(1̄11)-oriented monoclinic HfO₂ after surface hydroxylation (2.3 × 10¹⁴ terminal and 2.3 × 10¹⁴ bridging OH groups/cm²), surface Hf atom (bonded to 6 O, and to O of the adsorbate; 1.8 Å below the adsorbate-free surface's top heavy atom) beside intact adsorbed HCOOH, adsorbate coverage of 0.76 per nm²
functional: r2SCAN ΔSCF on r2SCAN+rVV10 geometries
remark: its lab check passed, but had no case like this; at best metastable, as a reacted form is lower; less sure for a transition metal in a compound
core-level Hf 4f7/2 binding-energy shift (relative to the substrate's own line): 0.23 eV
initial-state part of the Hf 4f7/2 shift (relative to the substrate's own line): 0.14 eV
final-state (screening) part of the Hf 4f7/2 shift (relative to the substrate's own line): 0.09 eV

α-cristobalite SiO2(101) with 4.9 single silanols per nm², Hf atom (in C12H15HfO; bonded to O and 10 C, and to O of the surface) of the adsorbed product of the step O-Hf(MeCp)2(OMe)* + H2O → O-Hf(MeCp)2(OH)* + MeOH (earlier: Hf(MeCp)2Me(OMe) binds at O-H and loses Me as CH4), coverage 0.61 per nm²
functional: r2SCAN ΔSCF on r2SCAN+rVV10 geometries
remark: not checked against measurements; the product may have lower forms; less sure for a transition metal in a compound
core-level Hf 4f7/2 binding-energy shift (relative to Hf bonded to O and 11 C in gaseous Hf(MeCp)2Me(OMe)): 1.12 eV
initial-state part of the Hf 4f7/2 shift (relative to Hf bonded to O and 11 C in gaseous Hf(MeCp)2Me(OMe)): 1.62 eV
final-state (screening) part of the Hf 4f7/2 shift (relative to Hf bonded to O and 11 C in gaseous Hf(MeCp)2Me(OMe)): -0.50 eV